Computed values

Mg4Te3Se (P-43m) (face: (1 1 0), atoms: as cut) was studied in a search for surface states (r2SCAN+rVV10), where its calculated gap at the face equals 2.17 eV.
Ba2TiSi2O8 (P4bm) (face: (1 1 0)) was studied in a search for surface states (r2SCAN) (remark: a learned potential puts a cut that couldn't be used 0.25 J/m² lower), where its calculated gap at the face equals 0.66 eV.
Within a search for surface states (r2SCAN+rVV10), AgCdCuSiTe₄ (I4̄) (face: (0 0 1)) is found to have a calculated gap at the face of 0.65 eV.